| Formula | Symmetry | Theory | Remark | SiGe–SnGe mixing energy (F-43m endmembers as reference) [meV per atom] |
|---|---|---|---|---|
| ordered Sn$_{0.125}$Si$_{0.375}$Ge$_{0.5}$ | No. 215 | WC | doubtful: it includes the strain energy of another functional's geometry | 41.60 |